Computed values

We ran r2SCAN+rVV10 on AlK3P4Sr3 (P6_3mc, no. 186) and found that its ΔHf is -0.98 eV per atom.
We ran r2SCAN+rVV10 on NaAuTe (P63/mmc) and found that its ε2 at 3 eV excluding the intraband (Drude) term is 6.9 and its ε2 at 5 eV excluding the intraband (Drude) term is 6.8.
We ran r2SCAN+rVV10 on Cl8LiTlY2 (P2/m, no. 10) and found that its closest Li–Cl contact distance is 2.54 Å, its closest Y–Cl contact distance is 2.59 Å and its closest Tl–Cl contact distance is 3.01 Å.
When MnOs3Zr2 (R-3m, no. 166) is calculated with r2SCAN, the ε2 at 0.5 eV excluding the intraband (Drude) term is 79, the ε2 at 0.75 eV excluding the intraband (Drude) term is 72, the ε2 at 1 eV excluding the intraband (Drude) term is 56, the ε2 at 1.25 eV excluding the intraband (Drude) term is 45, the ε2 at 1.5 eV excluding the intraband (Drude) term is 41 and the ε2 at 2 eV excluding the intraband (Drude) term is 32.
When BNb2S MAX phase is calculated with r2SCAN, the closest Nb–B contact distance is 2.26 Å and the closest Nb–S contact distance is 2.61 Å.
When HfMo8Nb2 (C2/m, no. 12) is calculated with r2SCAN, the ωp is 6.17 eV, the Fermi velocity vF (rms) is 6.97 ×10⁵ m/s, the interconnect figure of merit ρλ is 9.57 ×10⁻¹⁶ Ω m², the ωp,min is 5.32 eV, the largest intraband plasma frequency is 6.63 eV and the product of resistivity and electron mean free path along the most favourable axis is 8.57 ×10⁻¹⁶ Ω m².
When Mg4PtRuSi2 (P-6m2, no. 187) is calculated with r2SCAN, the D(EF) with spin-orbit interaction is 0.18 per eV per atom and the cohesion energy calculated with SO coupling is 3.96 eV per atom.
When Mg3Pt2RhY3 (P-62m, no. 189) is calculated with r2SCAN, the calculated Eg (with SOC) is 0.00 eV.